With PET-OMAD-S (machine-learned potential), we obtain for Zr$_{2}$TiRh$_{9}$ in P$\bar{3}$m1, No. 164 a bulk modulus K of 219 GPa.
With DFT-PBEsol, we obtain for YGaCO in P63mc a bulk modulus K of 156 GPa.
Calculations on AuCdAlTe$_{3}$ in Cm, No. 8 with GAM yield a bulk modulus K of 25 GPa.
With DFT-PBEsol, we obtain for BaPtWO$_{6}$ in P312, No. 149 a bulk modulus K of 97 GPa.